Computed values

## K2NaRhF6 (space group Fm-3m, No. 225), element: K, temperature: 600, vacancies: 2
PET-MAD, by classical dynamics results
remark: an upper limit
log₁₀ of the potassium self-diffusion coefficient (or its upper limit) from molecular dynamics with a universal machine-learning potential at 600 K with 2% of K sites vacant: -7.78 cm²/s
log₁₀ σ_K (ionic, 600 K, 2% of K sites vacant, universal-potential MD, value or upper limit): -3.18 S/cm